Computed values

transition-state theory on r2SCAN+rVV10 gives the reaction O-H* + HfCp(NMe2)3 → O-Hf(C5H5)(NMe2)2* + HNMe2 (HfCp(NMe2)3 = (cyclopentadienyl)tris(dimethylamido)hafnium) at a full inhibitor layer of butylamine (bound by BuNH2 + OH* → C4H10N* + H2O; 4.2 per nm²) on a-HfO₂ (6.7 OH/nm²) (surface cell area 1.19 nm², p = 10 Pa) (remark: not checked against measurements; a higher saddle may lie on the way; from a constrained structure, not a true saddle; one patch of a glass that a learned potential made; the true top may be higher; with estimated vibrations) a log10(A / s⁻¹) for the reaction from the adsorbed state at 250 °C of 8.1 and a log10 of the rate constant from the adsorbed state in s⁻¹ at 250 °C of -21.0. transition-state theory on r2SCAN+rVV10 gives the reaction [C2F3O2]* + MoO2Cl2 → Cl* + [C2F3O2]MoO2Cl at a full inhibitor layer of CF3COOH (bound by CF3COOH + OH* → C2O2F3* + H2O; 3.4 per nm²), less one molecule per cell, on a-SiO₂ (4.1 OH/nm²) (surface cell area 1.45 nm², p = 10 Pa) (remark: not checked against measurements; an unconfirmed saddle; one patch of a glass that a learned potential made; the slab has a lower form; with estimated vibrations) a log10(A / s⁻¹) for the reaction from the adsorbed state at 400 °C of 11.5 and a log10 of the rate constant from the adsorbed state in s⁻¹ at 400 °C of 0.6. transition-state theory on r2SCAN+rVV10 gives the reaction HfCp(NMe2)3 → Hf(C5H5)(NMe2)2* + NMe2* (HfCp(NMe2)3 = (cyclopentadienyl)tris(dimethylamido)hafnium) at a full inhibitor layer of trimethylamine (bound by NMe3 → C3H8N* + ½ H2; 3.4 per nm²) on clean W(110) surface (surface cell area 1.48 nm², p = 10 Pa) (remark: not checked against measurements; from a constrained structure, not a true saddle; with estimated vibrations) a log10(A / s⁻¹) for the reaction from the adsorbed state at 250 °C of 8.2 and a log10 of the rate constant from the adsorbed state in s⁻¹ at 250 °C of -29.1. transition-state theory on r2SCAN+rVV10 gives the reaction Ru(tmm)(CO)3 → Ru(tmm)(CO)2* + CO (Ru(tmm)(CO)3 = tricarbonyl(trimethylenemethane)ruthenium) at a full inhibitor layer of benzoic acid (bound by PhCOOH + NH2* → C7H5O2* + NH3; 4.3 per nm²) on non-crystalline Si₃N₄ with 4.3 surface NH₂ and 4.3 surface NH per square nanometer (surface cell area 1.16 nm², p = 10 Pa) (remark: not checked against measurements; from a constrained structure, not a true saddle; its edge-sharing tetrahedra may be unusually reactive; one patch of a glass that a learned potential made; the slab has a lower form; with estimated vibrations) a log10(A / s⁻¹) for the reaction from the adsorbed state at 250 °C of 13.5 and a log10 of the rate constant from the adsorbed state in s⁻¹ at 250 °C of -35.0. transition-state theory on r2SCAN+rVV10 gives the reaction MoCl5 → MoCl4* + Cl* at a full inhibitor layer of trichloro(propyl)silane (bound by Si(nPr)Cl3 + H* → SiC3H7Cl2* + HCl; 2.7 per nm²) on a-Al₂O₃ (7.2 OH/nm²) (surface cell area 1.11 nm², p = 10 Pa) (remark: not checked against measurements; from a constrained structure, not a true saddle; one patch of a glass that a learned potential made; the slab has a lower form; with estimated vibrations) a log10(A / s⁻¹) for the reaction from the adsorbed state at 400 °C of 10.3 and a log10 of the rate constant from the adsorbed state in s⁻¹ at 400 °C of -1.0. transition-state theory on r2SCAN+rVV10 gives the reaction [C2H2N3]* + HfCl4 → Cl* + [C2H2N3]HfCl3* at a full inhibitor layer of 1,2,4-triazole (bound by triazole → C2H2N3* + ½ H2; 5.4 per nm²) on clean Cu(111) surface (surface cell area 1.48 nm², p = 10 Pa) (remark: not checked against measurements; from a constrained structure, not a true saddle; the top may be a constrained point on the way into the layer; with estimated vibrations) a log10(A / s⁻¹) for the reaction from the adsorbed state at 250 °C of 13.1 and a log10 of the rate constant from the adsorbed state in s⁻¹ at 250 °C of 1.3. transition-state theory on r2SCAN+rVV10 gives the reaction RuCp2 → C10H9Ru* + H* (by C-H scission, with the H going to the surface's N; RuCp2 = bis(cyclopentadienyl)ruthenium) at a full inhibitor layer of trimethoxy(propyl)silane (bound by Si(nPr)(OMe)3 → SiC5H13O2* + CH3O*; 1.7 per nm²) on TiN (100), bare (surface cell area 1.78 nm², p = 10 Pa) (remark: not checked against measurements; with estimated vibrations) a log10(A / s⁻¹) for the reaction from the adsorbed state at 250 °C of 12.8 and a log10 of the rate constant from the adsorbed state in s⁻¹ at 250 °C of -5.3. transition-state theory on r2SCAN+rVV10 predicts that the reaction O-[C3H9Si]* + Ru(EtCp)2 → O-Ru(EtCp)* + [C3H9Si]EtCp (Ru(EtCp)2 = bis(ethylcyclopentadienyl)ruthenium) at a full inhibitor layer of (dimethylamino)trimethylsilane (bound by SiMe3(NMe2) + H* → SiC3H9* + C2H7N; 3.0 per nm²), less one molecule per cell, on hydroxylated monoclinic ZrO2(-111), with 4.5 bridging OH per nm² (1.33 nm² cell, gas at 10 Pa) (remark: not checked against measurements; from a constrained structure, not a true saddle; with estimated vibrations) has a log10(A / s⁻¹) for the reaction from the adsorbed state at 250 °C of 12.5 and a log10 of the rate constant from the adsorbed state in s⁻¹ at 250 °C of -37.6. transition-state theory on r2SCAN+rVV10 gives the reaction [CH3O3S]* + Hf(NMe2)4 → NMe2* + [CH3O3S]Hf(NMe2)3* (Hf(NMe2)4 = tetrakis(dimethylamido)hafnium) at a full inhibitor layer of methanesulfonic acid (bound by MeSO3H → CH3SO3* + ½ H2; 5.7 per nm²), less one molecule per cell, on clean Ru(0001) surface (surface cell area 1.57 nm², p = 10 Pa) (remark: not checked against measurements; with estimated vibrations) a log10(A / s⁻¹) for the reaction from the adsorbed state at 250 °C of 13.1 and a log10 of the rate constant from the adsorbed state in s⁻¹ at 250 °C of -9.1. transition-state theory on r2SCAN+rVV10 predicts that the reaction Mo(MeCp)(CO)2(NO) → Mo(MeCp)(CO)2(NO)* (between the inhibitors; Mo(MeCp)(CO)2(NO) = dicarbonyl(methylcyclopentadienyl)(nitrosyl)molybdenum) at a full inhibitor layer of (dimethylamino)trimethylsilane (bound by SiMe3(NMe2) → SiC5H14N* + ½ H2; 2.0 per nm²) on clean Mo(110) surface (surface cell area 1.54 nm², p = 10 Pa) (remark: not checked against measurements; from a constrained structure, not a true saddle; the inhibitors move aside, over an unknown barrier; the top may be a constrained point on the way into the layer; with estimated vibrations) has a log10(A / s⁻¹) for the reaction from the adsorbed state at 250 °C of 12.1 and a log10 of the rate constant from the adsorbed state in s⁻¹ at 250 °C of 9.0. transition-state theory on r2SCAN+rVV10 predicts that the reaction O-H* + Ru(EtCp)2 → O-Ru(EtCp)* + EtCpH (Ru(EtCp)2 = bis(ethylcyclopentadienyl)ruthenium) at a full inhibitor layer of (dimethylamino)trimethylsilane (bound by SiMe3(NMe2) + H* → SiC3H9* + C2H7N; 3.9 per nm²) on a-Ta₂O₅ (4.7 OH/nm²) (surface cell area 1.27 nm², p = 10 Pa) (remark: not checked against measurements; crowded by its periodic images; from a constrained structure, not a true saddle; one patch of a glass that a learned potential made; the slab has a lower form; with estimated vibrations) has a log10(A / s⁻¹) for the reaction from the adsorbed state at 250 °C of 12.0 and a log10 of the rate constant from the adsorbed state in s⁻¹ at 250 °C of -53.5.